r²SCAN gives AgTlVF6 in F-43m (-4.5% biaxial strain in the (111) plane) a total magnetic moment per atom of 0.11 μ_B/atom.
GGA-PBEsol predicts that CoAgRu6 in P2/m (lattice fixed to that of CoAgCu6) has a N(E) within ~0.2 eV of E_F of 0.949 states/eV per atom, a spin polarization ratio near the Fermi energy of -13.90 % and a largest local spin magnetic moment μ_spin of 0.932 μ_B.
GGA-PBEsol predicts that Rb2VBr5 in I4mm (uniaxially strained by -2.4% along [001]) (remark: doubtful: the average over energy may be far from the value at the Fermi level itself, and can even change the other way) has a N(E) within ~0.2 eV of E_F of 0.807 states/eV per atom.
GGA-PBEsol predicts that Ag2SiS3 in P21/c (+2% biaxial strain in the (001) plane) has an electron band mass of 0.22 mₑ.
GGA-PBEsol predicts that In2HfCl6 in P-3m1 has a calculated minimum vertical band gap of 3.146 eV.
r²SCAN predicts that SnO2 in I4/m (+3.38% shear strain between [100] and [001]) has a total energy per atom referenced to zero strain of 3.460 meV per atom and a shearing stress (τ) of 2.147 GPa.
DD-RSH-CAM gives RbNiO6I in P312 (under an applied pressure of 1.5 GPa) an energy at which optical absorption first reaches 10 per micrometre of 4.885 eV, a reflectance R at λ = 589 nm of 10.41 %, a n at 589 nm of 1.952, a k at 589 nm of 0.000, a n at 193 nm of 1.353 and a k at 193 nm of 0.935.
PET-OMat-S (machine-learned potential) gives ScTiMn2 in P4/mmm a volume of 15.2 A^3/atom.
GGA-PBEsol predicts that Cs5AuO2Se in P4/mmm has a calculated minimum vertical band gap of 1.298 eV.
r²SCAN predicts that Cs2InH5 in P4/mmm has a hole effective mass (harmonic mean over directions) of 0.815 mₑ.
r²SCAN predicts that FeZn6 in Fm-3m (biaxial ε_∥ = +1%, (111) plane) has a volume of 14.7 A^3/atom.
EAM (force field) gives TaPd2Cu in I4/mmm (remark: doubtful: it relaxed to a cell whose proportions differ from the given one's by over 8%; without LO-TO splitting) a highest phonon wavenumber at q = 0 (without LO–TO splitting) of 213 cm^-1.
LAK gives Ta3Nb5 in R32 (remark: doubtful: it includes the strain energy of another functional's geometry) a formation energy per atom of 0.08 eV per atom.
TASK predicts that PbHOBr in P63mc has a hole effective mass (harmonic mean over directions) of 1.978 mₑ.
PET-OMat-S (machine-learned potential) predicts that CoNiCu3Al5 in Cm has a volume of 13.4 A^3/atom.
GGA-PBEsol predicts that Au6InSn2 in C2/m has a N(E) within ~0.2 eV of E_F of 0.354 states/eV per atom.